Computed values

1. alpha-quartz silicon dioxide [P3_221], carbon–tin defect pair (C_Si–Sn_Si), charge 0, atom: Sn with 4 O at 1.92 to 1.95 Å, part of the defect: PBEsol ΔSCF on r2SCAN geometries (remark: such values missed their lab check, which had only other elements) Sn 3d core-level shift with respect to Sn_Si in the 0 charge state 0.13 eV
2. IGZO [P2/m], magnesium–tin defect pair (Mg_Zn–Sn_Ga), Ga and Zn ordered in rows, charge +1, atom: Sn with 5 O at 1.97 to 2.12 Å, part of the defect: HSE06 ΔSCF on r2SCAN geometries (remark: such values missed their lab check, which had only other elements) Sn 3d core-level shift with respect to Sn_Ga in the +1 charge state 0.00 eV
3. monoclinic hafnium dioxide, tin–fluorine defect pair (Sn_Hf–F_i), charge -1, atom: Sn with 7 O at 2.01 to 2.43 Å, part of the defect: PBEsol ΔSCF on r2SCAN geometries (remark: such values missed their lab check, which had only other elements) Sn 3d core-level shift with respect to Sn_Hf in the 0 charge state -0.28 eV
4. diamond cubic silicon, tin–silicon defect pair (Sn_Si–Si_i), charge +2, atom: Sn with 5 Si at 2.52 to 2.84 Å, part of the defect: PBEsol ΔSCF on r2SCAN geometries (remark: such values missed their lab check, which had only other elements; one k-point can split like atoms by about 0.3 eV) Sn 3d core-level shift with respect to Sn_Si in the 0 charge state 0.82 eV
5. rutile SnO2 [P42/mnm], N on O's site next to interstitial H, charge 0, atom: Sn with 5 O at 2.06 to 2.08 Å and 1 N at 2.12 Å, 2.1 Å from the defect: HSE06 ΔSCF on r2SCAN geometries (remark: such values missed their lab check, which had only other elements) Sn 3d core-electron binding energy shift (ΔCEBE) relative to the pristine lattice -0.15 eV
6. cubic indium sesquioxide, tin–fluorine defect pair (Sn_In–F_i), charge 0, on the In site with 6 O at 2.18 Å, atom: Sn with 6 O at 2.01 to 2.11 Å, part of the defect: r2SCAN ΔSCF (remark: such values missed their lab check, which had only other elements) Sn 3d core-level shift with respect to Sn_In in the +1 charge state -0.44 eV, initial-state contribution to the Sn 3d core-level shift relative to substitutional Sn on the In site in charge state +1 -0.45 eV, final-state screening term in ΔEB(Sn 3d) relative to Sn_In(q = +1) 0.01 eV
7. wurtzite aluminum nitride, tin substituting for aluminum, charge -1, atom: Sn with 4 N at 2.16 to 2.68 Å, part of the defect: HSE06 ΔSCF on r2SCAN geometries (remark: such values missed their lab check, which had only other elements) Sn 3d core-level shift with respect to Sn_Al in the +1 charge state -2.39 eV
8. wurtzite ZnO [P63mc], N on O's site next to Sn on Zn's site, charge +1, atom: Sn with 1 N at 1.97 Å and 3 O at 2.00 to 2.02 Å, part of the defect: r2SCAN ΔSCF (remark: such values missed their lab check, which had only other elements) Sn 3d core-level shift with respect to Sn_Zn in the +2 charge state -1.04 eV, initial-state contribution to the Sn 3d core-level shift relative to substitutional Sn on the Zn site in charge state +2 -1.00 eV, final-state screening term in ΔEB(Sn 3d) relative to Sn_Zn(q = +2) -0.04 eV
9. wurtzite gallium(III) nitride, tin–nitrogen defect pair (Sn_Ga–N_i), charge 0, atom: Sn with 5 N at 2.05 to 2.08 Å, part of the defect: r2SCAN ΔSCF (remark: such values missed their lab check, which had only other elements) Sn 3d core-level shift with respect to Sn_Ga in the +1 charge state -0.89 eV, initial-state contribution to the Sn 3d core-level shift relative to substitutional Sn on the Ga site in charge state +1 -0.94 eV, final-state screening term in ΔEB(Sn 3d) relative to Sn_Ga(q = +1) 0.05 eV
10. amorphous SiO2 on rutile SnO2(101), Sn atom (bonded to 6 O at 2.05 to 2.08 Å; 6.5 Å into the rutile SnO2 from the interface) in a stack: HSE06 ΔSCF (remark: atoms' shifts narrowly missed their lab check; one small model of the interface) core-level Sn 3d binding-energy shift (relative to the mean line inside the rutile SnO2) 0.00 eV